First-principles data

Crystal & Symmetry & Method & Result \\
\hline
ScSe & No. 63 & r2SCAN+rVV10 & energy per unit area required to peel a layer from the bulk 21.5 meV/Å^2; energy cost per atom of exfoliating a layer 74 meV per atom; E_exf (lower-energy stacking) 42.8 meV/Å^2; Fermi-level DOS of the isolated layer 0.47 per eV per atom; monolayer work function 3.56 eV \\
PS₂ & No. 5 & r2SCAN+rVV10 & energy per unit area required to peel a layer from the bulk 15.2 meV/Å^2; energy cost per atom of exfoliating a layer 73 meV per atom; IE (monolayer) 6.02 eV; electron affinity of the monolayer 3.53 eV \\
MgBr2 & P-3m1 & r2SCAN+rVV10 & energy per unit area required to peel a layer from the bulk 11.6 meV/Å^2; energy cost per atom of exfoliating a layer 49 meV per atom; IE (monolayer) 7.75 eV; electron affinity of the monolayer 1.99 eV; vertical distance between the top and bottom atoms of a layer 3.00 Å \\
RuOF₂ & No. 29 & r2SCAN+rVV10 & energy per unit area required to peel a layer from the bulk 18.3 meV/Å^2; energy cost per atom of exfoliating a layer 28 meV per atom; E_exf (lower-energy stacking) 18.8 meV/Å^2; IE (monolayer) 8.51 eV \\